| crystal | system | theory | remark | length of the Cl–As bond [Å] | adsorbate–substrate bond distance d(Cl–Cu) [Å] | z coordinate relative to the highest non-hydrogen atom of the slab without adsorbate [Å] |
|---|---|---|---|---|---|---|
| bare (111)-oriented copper surface | Cl atom (bonded to As, and to Cu of the surface) of intact adsorbed AsCl3, adsorbed at an areal density of 1.14/nm² | r2SCAN+rVV10 | at best metastable, as a reacted form is lower | 2.32 | 2.49 | 2.6 |